Computed values

formula & space group & functional & magnetization M [μ_B/atom] \\
\hline
Ti$_{2}$Nb$_{4}$N$_{3}$I$_{2}$Cl$_{4}$ & C2/m & r2SCAN+D4 & 0.00 \\